Simulation summary

## SrMgP$_{3}$O$_{2}$N$_{5}$ (space group #14)
r2SCAN results
magnetic moment per atom: 0.00 μ_B/atom

## LuAu$_{2}$In (space group #225)
r2SCAN results
magnetic moment per atom: 0.00 μ_B/atom

## Ga4GeAs2Se (space group I-42m)
r²SCAN+rVV10 results
magnetic moment per atom: 0.00 μ_B/atom

## Zr$_{2}$CoSi$_{2}$ (space group #12)
r²SCAN+rVV10 results
magnetic moment per atom: 0.00 μ_B/atom

## NiCoTe$_{2}$ (space group #164)
r2SCAN results
magnetic moment per atom: 0.00 μ_B/atom

## Sc$_{2}$Ti$_{2}$O$_{7}$ (space group #12)
r²SCAN+U results
magnetic moment per atom: 0.00 μ_B/atom

## Ni$_{7}$GeAs$_{2}$ (space group #62)
r2SCAN results
magnetic moment per atom: 0.00 μ_B/atom

## Y$_{3}$VO$_{6}$ (space group #206)
r²SCAN+U results
remark: the magnetic order is undecided
magnetic moment per atom: 0.20 μ_B/atom

## Li$_{2}$CaGeO$_{4}$ (space group #121)
r²SCAN+rVV10 results
magnetic moment per atom: 0.00 μ_B/atom

## Nb$_{6}$PtCu (space group #200)
r2SCAN results
magnetic moment per atom: 0.00 μ_B/atom

## SiTeS (space group #12)
HSE06 results
magnetic moment per atom: 0.00 μ_B/atom

## RaBa5Ta36O96 (space group C2)
r2SCAN results
magnetic moment per atom: 0.00 μ_B/atom

## Bi$_{3}$AsS$_{3}$ (space group #11)
r²SCAN+rVV10 results
magnetic moment per atom: 0.00 μ_B/atom

## Ga4SnAs2Te (space group I-42m)
r²SCAN+rVV10 results
magnetic moment per atom: 0.00 μ_B/atom

## NaBiO2 (space group C2/c)
r²SCAN+rVV10 results
magnetic moment per atom: 0.00 μ_B/atom

## Rb2Zn3SiAs4 (space group Ibam)
r²SCAN+rVV10 results
magnetic moment per atom: 0.00 μ_B/atom